Calculated properties

Task: estimate the rev-vdW-DF2 result for Ga_Ge in free-standing puckered monolayer GeSe (remark: not checked against measurements).
Answer: formation energy when neutral (from solid Ga and diamond-structure Ge) 0.10 eV

Task: estimate the DFT-PBEsol result for H migration by the interstitial mechanism in alpha-Al2O3 (R-3c) (path: the lowest for long-range travel, charge +1) (remark: not checked against measurements).
Answer: migration energy ΔEm 0.85 eV, activation volume for migration (positive when the barrier increases with pressure) 0.5 Å³, biaxial strain sensitivity of the activation energy for migration, (001) plane, tension positive 12 meV/%, minimum strain derivative of the migration barrier over orientations, uniaxial stress along [100] (tensile strain positive) -17 meV/% and largest (most positive) strain coefficient of the migration energy among orientations, under uniaxial tension along [100] 47 meV/%

Q: What does optB88-vdW//r2SCAN+rVV10 give for the reaction RuCpEt(CO)2 → Ru(C5H5)Et(CO)* + CO (RuCpEt(CO)2 = dicarbonyl(cyclopentadienyl)(ethyl)ruthenium) on methylated a-SiO2 (SiOCH model) with 2.8 Si-CH3 and 1.4 OH per nm² (1.45 nm² supercell) (remark: r2SCAN+rVV10 missed its lab check on barriers; one patch of a glass that a learned potential made; the slab may have a lower form)?
A: The transition-state energy relative to the adsorbed state is 2.10 eV and the transition-state energy relative to the separated reactants is 1.11 eV.

Task: estimate the ωB97M-V/C-PCM//B3LYP-D4 result for the aqueous cleavage of the B-O bond of B(OH)2-OSi(OH)3 (a cluster model of borosilicate glass) by HF with acetic acid (associative reaction path, 1 M etchant as a preformed complex, 3 added explicit waters) (remark: this method missed its lab check).
Answer: ΔGRC relative to isolated reactants (T = 25 °C) 19.4 kJ mol⁻¹, ΔG of TS1 for B-F bond formation at 25 °C with respect to the separate reactants 45.4 kJ mol⁻¹, G_rel of the 1st intermediate (adduct, T = 25 °C, referenced to separated reactants) 28.9 kJ mol⁻¹, Gibbs free energy of the second intermediate (adduct) relative to the separated reactants at 25 °C 14.3 kJ mol⁻¹, free energy at 25 °C of the third activated complex (2 hydrogen transfers) with the separated reactants taken as zero 30.1 kJ mol⁻¹ and ΔG(INT3, adduct) vs. separated reactants at 25 °C 28.2 kJ mol⁻¹

Task: estimate the transition-state theory on RPBE result for a single Cu adatom at a B step (with a triangular microfacet) of Co(0001) (remark: the same calculation in r2SCAN+rVV10 missed its lab check on barriers; a lower route may have been missed; the prefactor is assumed, and may be tenfold off).
Answer: exchange rate per path for step descent at 25 °C 63000 s⁻¹, exchange rate per path for step descent at 100 °C 1.9e+06 s⁻¹, exchange rate per path for step descent at 250 °C 9.7e+07 s⁻¹ and exchange rate per path for step descent at 400 °C 8.4e+08 s⁻¹

Q: What does DFT-PBEsol give for LuNi4B (No. 191) (relaxed using the r2SCAN functional)?
A: The ballistic conductance per unit area across the (0001) plane is 0.655 ×10¹⁵ S/m², the ballistic conductance per unit area across the (10-10) plane is 0.369 ×10¹⁵ S/m², the ballistic conductance per unit area across the (11-20) plane is 0.371 ×10¹⁵ S/m² and the ballistic conductance per unit area across the (10-11) plane is 0.508 ×10¹⁵ S/m².

Q: What does r2SCAN+rVV10 give for Sn cluster with 6 atoms on Mo(110) (most stable isomer not lying flat on the surface)?
A: The closest Sn···Sn contact within the cluster is 2.93 Å, the minimum distance to surface Mo atoms is 2.66 Å, the net Bader charge of the cluster is -0.44 e, the cluster net spin magnetic moment from Hirshfeld analysis is 0.0 μ_B and the cluster–support adhesion energy, E_adh (gas-phase cluster fixed in the adsorbed geometry as reference, positive for binding) is 14.31 eV.

Q: What does transition-state theory on HSE06-D3(BJ)//r2SCAN+rVV10 with a ωB97M-V cluster correction give for the reaction SiH3CH3(g) → SiH3* + CH3* (dissociative adsorption) at the two atoms of one dimer (bare Si and bare Si) on otherwise Cl-covered Si(001)-2×1 (2.36 nm² cell) (remark: r2SCAN+rVV10 missed its lab check on barriers; a higher saddle may lie on the way)?
A: The decadic logarithm of the unimolecular rate constant (s⁻¹) for reaction of the adsorbed complex at 800 °C is 5.9 and the decadic logarithm of the unimolecular rate constant (s⁻¹) for reaction of the adsorbed complex at 1000 °C is 6.8.

Q: What does transition-state theory on optB88-vdW//r2SCAN+rVV10 give for the reaction Mo(MeCp)(CO)2(NO) → Mo(MeCp)(CO)(NO)* + CO (Mo(MeCp)(CO)2(NO) = dicarbonyl(methylcyclopentadienyl)(nitrosyl)molybdenum) on Cu2O(100) with a bridging OH density of 5.6 nm⁻², as a model of the native oxide on Cu (1.43 nm² periodic slab, gas held at 10 Pa) (remark: r2SCAN+rVV10 missed its lab check on sticking probabilities; with estimated vibrations)?
A: The log10 of the rate constant from the adsorbed state in s⁻¹ at 250 °C is -1.9.

Q: What does ωB97X-D3(BJ) give for gaseous Ga(hfac) (name: (hexafluoroacetylacetonato)gallium)?
A: The distance from central Ga to ligand O is 2.085 Å and the θ(O–Ga–O) is 83 degrees.

Q: What does DFT (r2SCAN) give for P42/nmc tetragonal ZrO2 containing 6.25% aluminum and 6.25% tantalum on the metal sites (epitaxially strained to the (001) plane of the polar phase at +2% biaxial strain, in its own lowest-energy orientation, single Zr28Al2Ta2O64 SQS) (remark: the same calculation in r2SCAN+rVV10 missed its lab check; the tetragonal cell is distorted, and is tetragonal only on average)?
A: The εr^S (static, mean) is 27.5, the static ε^S33 in the film frame, with the fourfold axis in the film plane is 31.9, the lowest principal static dielectric constant at constant strain is 17.9, the intermediate principal low-frequency dielectric constant at constant strain, ionic plus electronic is 29.8 and the largest principal static εr at constant strain is 34.9.

Task: estimate the DFT (r2SCAN) result for NbRh (No. 51) (b < c < a).
Answer: a-axis lattice constant 13.683 Å, b 2.844 Å and c 4.826 Å